First-principles data

Q: What does HSE06 give for TaTiScO6 [Pc]?
A: The theoretical minimum direct energy gap is 4.82 eV and the theoretical band gap including spin-orbit coupling is 4.80 eV.

Q: What does HSE06+D3 give for zinc indium selenide [P63mc]?
A: The theoretical minimum direct energy gap is 0.83 eV, the density ρ is 5.72 g cm⁻³ and the formation energy with respect to competing phases is 70 meV atom⁻¹.
Measurements on ZnIn2Se4 (defect chalcopyrite, I-4) find a density of 5.44 g/cm³. Measurements on ZnIn2Se4 (phase not stated) find a smallest direct gap of 2.0 eV.